HfTi3O8 in C2/m, +2.4% shear strain between [001] and [010] | r2SCAN (remark: doubtful) | me* 1.00 mₑ
Ga3P2As in I-4m2 | r2SCAN | incompressibility 84 GPa
VSeO5 in Pnma, same cell size and shape as SnSeO5 | PBE | average nearest-neighbor distance 1.716 Å | mean bond length between the V site and its 6 nearest neighbours 2.050 Å
BaSrHf2O6 in I-42m | r2SCAN | theoretical min. direct gap 4.497 eV
Sn2SiGeO8 in Pmmm | rSCAN (remark: doubtful: it includes the strain energy of another functional's geometry) | ΔHf -2.02 eV atom⁻¹
ordered SnS0.8Se0.2 in Immm | LDA | ΔHf -0.46 eV atom⁻¹
ordered Ge0.4Si0.6 in R3m, under biaxial strain of +1.2% in the (0001) plane | PBE | lattice parameter a 3.989 Å | c 48.06 Å | density 3.453 g/cm³ | average nearest-neighbor distance 2.406 Å | shortest center-to-vertex distance in the Ge coordination polyhedron 2.419 Å | longest Ge bond length in the first coordination shell 2.487 Å
Ag2In in P6_3/mmc | optB88-vdW | V/N 19.8 Å³ per atom